DFT (r2SCAN) run on YbCuAl2 [R-3m] finished: volume = 17.7 Å³ per atom
DFT (r2SCAN) run on (31-1) Ti2Nb2C3 surface [C2/m] finished: adsorption energy of CO by r2SCAN = -2.89 eV
DFT (r2SCAN) run on MnIr8As23 [Pm] finished: largest atomic moment = 3.49 μB, magnetisation = 0.00 T, lead of parallel spins over the best other order = -91 meV per magnetic atom
r2SCAN+rVV10 run on (041) ZrTa2C surface [Cmmm] finished: surface energy = 2.99 J/m²
hybrid DFT (HSE06) run on SrFe2(P2O7)2 [P-1] finished: computed least direct gap = 4.05 eV, density = 3.48 g/cm³, energy above competing phases = -6 meV/atom
DFT (r2SCAN) run on Ba3Sm2WO9 [P-3m1] finished: electronic permittivity by r2SCAN = 4.33
r2SCAN+rVV10 run on AuIn2PSe2 [I-4m2] finished: formation energy = -0.33 eV per atom
DFT (r2SCAN) run on DyPd5Ga [P4/mmm] finished: mean energy of a set of vacancies = 1.60 eV
DFT (r2SCAN) run on YGe64 [P-43m], native Ge interstitial finished: volume that one added Ge atom takes up = 13.8 Å³, change of the cell's net moment with one Ge atom added = 0.00 μB
hybrid DFT (HSE06) run on inverse spinel Zn2SnO4 [Imma] finished: energy of the cheapest swap of two unlike atoms = 0.49 eV
DFT (r2SCAN) run on La3BiO6 [I213] finished: volume = 18.2 Å³ per atom
evGW0 from r2SCAN run on α-SrCN2 finished: least direct gap by evGW0 = 6.92 eV
a search for surface states (r2SCAN+rVV10) run on Sc3InS6 [Fdd2] (remark: a learned potential puts a cut that couldn't be used 0.06 J/m² lower) finished: computed part of the gap that surface states fill = 0.08 eV, computed reach of filled surface states into the gap = 0.05 eV, computed reach of empty surface states into the gap = 0.04 eV
DFT (r2SCAN) run on (-111) Bi17In6AlO36 surface [P1] finished: surface energy = 0.49 J/m²
DFT (r2SCAN) run on ordered TiGe1.5Si0.5 [C2221], interstitial C atom finished: binding energy of one added C atom = -2.44 eV, volume that one added C atom takes up = 10.8 Å³, change of the cell's net moment with one C atom added = 0.00 μB
the study of doping limits (r2SCAN+rVV10, against HSE06's band edges) run on ordered Bi2Se1.5S1.5 [Pmc21] finished: n-type doping limit below the conduction-band bottom = 0.08 eV, p-type doping limit above the valence-band top = 0.35 eV